Simulation summary

[PBEsol] CaMgAsBr (space group Pmm2), on the lattice of CaMgAsI: mean distance to the closest neighbouring atom = 2.726 Å, Br-site bond length averaged over the 4 nearest neighbours = 3.044 Å
[PBEsol] ZnHgSeTe (space group R3m) (remark: without LO-TO splitting): highest-frequency Γ mode without LO–TO splitting = 175 cm^-1
[PBE] rock-salt lead monoselenide (space group Fm-3m): E_form = -0.63 eV atom⁻¹; vs observed: formation enthalpy = -102.9 kJ/mol (298 K)
[PBEsol] In4YB3N8 (space group P3m1): calculated density = 5.963 g/cm3, mean distance to the closest neighbouring atom = 1.841 Å, lattice parameter a = 3.216 Å, length of lattice vector c = 21.54 Å, B-site bond length averaged over the 4 nearest neighbours = 1.816 Å
[PBEsol] RuIrCo2 (space group P4/mmm), same cell size and shape as TaIrCo2: c-axis unscreened plasma energy = 6.914 eV, mean ρ0 × λ over crystal directions = 4.850 10⁻¹⁶ Ω m², basal-plane resistivity scaling figure of merit (ρ0λ) = 4.857 10⁻¹⁶ Ω m², c-axis resistivity scaling figure of merit (ρ0λ) = 4.836 10⁻¹⁶ Ω m²
[SevenNet-0 (machine-learned potential)] LaSnRuTiO6 (space group F-43m): E_form = -2.14 eV atom⁻¹
[PET-OMAD-S (machine-learned potential)] Ta2W3C2N3 (space group P3m1) (remark: without LO-TO splitting): highest-frequency Γ mode without LO–TO splitting = 708 cm^-1
[LDA] PtAl4 (space group Ccce): average DOS within approximately ±0.2 eV of the Fermi level = 0.321 states/eV per atom
[PBE] Ga2NAs (space group P3m1): E_form = -0.07 eV atom⁻¹
[LAK] ordered Ta0.5Nb0.5Al3 (space group Cmmm), (010)-plane biaxial strain: -2.25%, cell clamped out of plane: average DOS within approximately ±0.2 eV of the Fermi level = 0.112 states/eV per atom
[PBEsol] MoTi3V2N6 (space group Pmm2): E_form = -1.43 eV atom⁻¹
[r2SCAN] MnP-type nickel monosilicide: average DOS within approximately ±0.2 eV of the Fermi level = 0.272 states/eV per atom
[vdW-DF-cx] ordered Sn0.5Ge0.5O (space group Cm): E_form = -1.29 eV atom⁻¹
[PBE+D3(BJ)] chalcopyrite cadmium silicon diarsenide (space group I-42d) (remark: without LO-TO splitting): highest-frequency Γ mode without LO–TO splitting = 386 cm^-1
[r2SCAN] HfSTe, isolated sheet, both in-plane lattice constants changed by -1%: E_vac − E_VBM = 4.80 eV
[RPBE] In2Pb (space group Fm-3m), on the lattice of Mg2Pb: mean magnitude of the group velocity on the Fermi surface = 10.17 10⁵ m/s
[PBE] Cu3PdN (space group Pm-3m), under biaxial strain of +1.5% in the (110) plane: V/N = 11.9 Å³ per atom
[r2SCAN] Sr2ZrNbO6 (space group P4/mmm) (remark: doubtful: it includes the strain energy of another functional's geometry): E_form = -3.29 eV atom⁻¹
[PET-OMAD-S (machine-learned potential)] CaVAsO6 (space group Cm), under biaxial strain of +1% in the (001) plane: V/N = 14.7 Å³ per atom
[PBEsol] TiMo2Ni9 (space group R3m), +1% uniaxial deformation along [0001], cell otherwise fixed: mean distance to the closest neighbouring atom = 2.488 Å, minimum first-shell coordination distance d_min of Ni = 2.458 Å, maximum first-shell bond length around nickel = 2.657 Å
[GW (G0W0 from PBE)] ordered GeS0.5Te0.5 (space group Cm), (100)-plane biaxial strain: -2.25%, cell clamped out of plane (remark: doubtful: the step to a band edge, which was taken from another method's bands, may not hold here): calculated smallest valence-to-conduction band gap at the same k-point = 0.333 eV
[MACE-MPA-0 (machine-learned potential)] ordered Ba0.5Sr0.5GeO3 (space group P4/mmm): GH = 108.7 GPa, isotropic Young's modulus in the Voigt–Reuss–Hill (VRH) scheme = 265.3 GPa, c11 = 258.1 GPa, c12 = 113.0 GPa, c13 = 108.2 GPa, c33 = 249.8 GPa
[PBEsol] CaMgAsCl (space group Pmm2) (remark: without LO-TO splitting): highest-frequency Γ mode without LO–TO splitting = 333 cm^-1
[PBEsol] V4Co3Ni5Sn4 (space group P-43m) (remark: doubtful: it includes the strain energy of another functional's geometry): E_form = -0.13 eV atom⁻¹